Calculations on ZnZr<sub>2</sub>N<sub>3</sub> [R3m, no. 160] with DFT (r2SCAN) yield a density of 6.55 g/cm³, an energy above competing phases of 74 meV/atom, a cohesive energy of 5.89 eV/atom and a states at Fermi level of 0.21 per eV per atom.
Calculations on Al<sub>4</sub>Sb<sub>2</sub>Te<sub>2</sub>Se [Cc, no. 9] with r2SCAN+rVV10 yield a density of 4.25 g/cm³, an energy above competing phases of 13 meV/atom and a cohesive energy of 3.61 eV/atom.
Calculations on V2OF8 [C2/c] with r2SCAN+U+rVV10 yield a density of 3.47 g/cm³ and an energy above competing phases of 27 meV/atom.
Calculations on V<sub>2</sub>MoO<sub>8</sub> [Cmm2, no. 35] with r2SCAN+rVV10 yield a density of 3.82 g/cm³, an energy above competing phases of 48 meV/atom and a cohesive energy of 5.82 eV/atom.